Q: What does LDA give for TiCuB (space group R-3m, #166) (remark: doubtful: it includes the strain energy of another functional's geometry)?
A: The ΔE (vs. P-3m1 phase) is 15.72 meV/atom.

Q: What does HISS give for CeFeGe2 (space group Cmcm, #63) (same cell size and shape as CeFeSi2)?
A: The computed energy band gap is 0.0 eV.